{"compound": "Sr₂CaBi₂", "space_group": "Cmc2₁, no. 36", "method": "SevenNet-0 (machine-learned potential)", "mean atomic volume [Å3/atom]": 38.3}